Calculated properties

At the HSE06 on r2SCAN geometries level, an O atom (bonded to 1 In, 2 Ga and 1 Zn at 1.85 to 2.40 Å) in InGaZnO4 in the amorphous phase (quenched sample no. 1, free of defects) (remark: such values missed their lab check; a learned potential made the glass) shows a ¹⁷O quadrupolar coupling constant C_Q of 4.11 MHz.